- amorphous Ga-Zn oxide (Ga:Zn = 1:1), Zn atom (bonded to 4 O; 3.30 Å from the defect) at interstitial H (charge -1; as H on metal; nearest metals Ga at 1.6 Å, Ga at 2.2 Å, Ga at 3.0 Å, Zn at 3.1 Å and Zn at 3.3 Å): r²SCAN (remark: such values missed their lab check; a learned potential made the glass; usually not the lowest form at this charge; the sign means little, as η is near 1) ⁶⁷Zn quadrupolar coupling constant C_Q 19.2 MHz, asymmetry parameter of the nuclear quadrupole interaction 0.99
- amorphous indium zinc oxide with an atomic In:Zn ratio of 1:5, Zn atom (bonded to 4 O; 2.71 Å from the defect) at interstitial H (charge -1; as a hydroxyl; nearest metals Zn at 2.4 Å, Zn at 2.5 Å, In at 2.6 Å, Zn at 2.7 Å and In at 2.9 Å): r²SCAN (remark: such values missed their lab check; a learned potential made the glass; it may ionize in a larger cell; metals trap two of the electrons, and in HSE06 such forms are almost never as stable as charge +1) ⁶⁷Zn quadrupolar coupling constant C_Q 28.1 MHz, asymmetry parameter of the nuclear quadrupole interaction 0.18
- amorphous InGaZnO4 of low density (5.53 g/cm³), Zn atom (bonded to 4 O at 1.89 to 2.16 Å), defect-free, quenched sample 4: LAK on r2SCAN geometries (remark: such values missed their lab check; a learned potential made the glass) ⁶⁷Zn quadrupolar coupling constant C_Q 39.8 MHz
- amorphous In-Zn oxide (In:Zn = 1:3), Zn atom (neighbours O at 1.94, 1.94, 2.00 and 2.14 Å; nearest metal Zn at 2.90 Å; 3.81 Å from the defect) at interstitial H (charge +1; as a hydroxyl; nearest metals Zn at 2.3 Å, Zn at 2.4 Å, Zn at 2.4 Å, Zn at 2.6 Å and Zn at 2.6 Å): r²SCAN (remark: such values missed their lab check; a learned potential made the glass) ⁶⁷Zn quadrupolar coupling constant C_Q 38.5 MHz, asymmetry parameter of the nuclear quadrupole interaction 0.44
- a-InGaZnO (In:Ga:Zn = 1:1:4), Zn atom (bonded to 4 O; 3.84 Å from the defect) at an O vacancy holding one H (charge +1; as H on metal; the missing O was bonded to 1 In, 1 Ga and 1 Zn; nearest metals In at 1.8 Å, Zn at 2.5 Å, Ga at 2.6 Å, In at 3.2 Å and Zn at 3.4 Å): r²SCAN (remark: such values missed their lab check; a learned potential made the glass) ⁶⁷Zn quadrupolar coupling constant C_Q 12.0 MHz, asymmetry parameter of the nuclear quadrupole interaction 0.78
- amorphous gallium zinc oxide with an atomic Ga:Zn ratio of 1:5, Zn atom (bonded to 4 O; 3.12 Å from the defect) at interstitial H (charge +1; as a hydroxyl; nearest metals Zn at 2.4 Å, Zn at 2.6 Å, Zn at 2.6 Å, Zn at 3.0 Å and Ga at 3.0 Å): HSE06 on r2SCAN geometries (remark: such values missed their lab check; a learned potential made the glass) ⁶⁷Zn quadrupolar coupling constant C_Q 22.1 MHz
- amorphous indium zinc oxide with an atomic In:Zn ratio of 1:1, Zn atom (bonded to 4 O; 2.51 Å from the defect) at an O vacancy holding one H (charge +1; as H on metal; the missing O was bonded to 3 In and 1 Zn; nearest metals In at 2.0 Å, In at 2.3 Å, In at 2.5 Å, Zn at 2.6 Å and Zn at 2.6 Å): r²SCAN (remark: such values missed their lab check; a learned potential made the glass) ⁶⁷Zn quadrupolar coupling constant C_Q 40.2 MHz, asymmetry parameter of the nuclear quadrupole interaction 0.06
- amorphous gallium zinc oxide with an atomic Ga:Zn ratio of 2:1, Zn atom (bonded to 4 O at 1.93 to 2.09 Å), undefected host, quenched structure no. 2: r2SCAN with semicore states (remark: such values missed their lab check; a learned potential made the glass) ⁶⁷Zn quadrupolar coupling constant C_Q 54.6 MHz